{"compound": "otherwise clean A-face GaAs(111) in the 2×2 reconstruction", "system": "reaction C2H5* + H* → C2H6(g) (recombinative desorption) at two bonded surface atoms (Ga-C2H5 and As-H), 1.66 nm² supercell", "method": "r²SCAN+rVV10", "d(C–H) at the TS (bond formed) [Å]": 1.65, "transition-state interatomic distance of the Ga–C bond broken in the reaction [Å]": 2.16, "transition-state interatomic distance of the As–H bond broken in the reaction [Å]": 1.77, "lower bound on ν_imag at the transition state [cm-1]": 967}